The (10-10) surface of CsH (space group P63/mmc) (7.4 Å film) was studied in DFT (LDA), where its electron affinity equals 0.7 eV. A 2D form of BiSbTe<sub>3</sub> was studied in DFT-PBEsol, where its electron affinity equals 4.4 eV. a (010)-oriented PdCsCl<sub>3</sub> surface (space group Ibam) (film 13.6 angstroms in thickness) was studied in hybrid DFT (HSE06), where its electron affinity equals 3.5 eV. Within BEEF-vdW, a 2D form of PtSn<sub>2</sub>ZrSe<sub>8</sub> (space group C2) (2-layer-thick film) is found to have an electron affinity of 5.2 eV. The (100) surface of SrO2 (space group Immm) (18.9 Å film) was studied in PBEsol+D3(BJ), where its electron affinity equals 1.5 eV. a (001)-oriented ordered Ge<sub>0.25</sub>Si<sub>0.75</sub> surface (space group Pmmn) (10.9-Å-thick slab passivated with hydrogen) was studied in DFT-PBEsol, where its electron affinity equals 3.8 eV. a (100)-oriented PtGeS surface (space group Pca2<sub>1</sub>) (film 5.9 angstroms in thickness) was studied in N12-SX, where its electron affinity equals 4.3 eV. Within hybrid DFT (HSE06), a (11-20)-oriented ordered Mg<sub>0.25</sub>Cd<sub>0.75</sub>Se<sub>0.75</sub>Te<sub>0.25</sub> surface (space group P3m1) (film 10.9 angstroms in thickness) is found to have an electron affinity of 3.8 eV.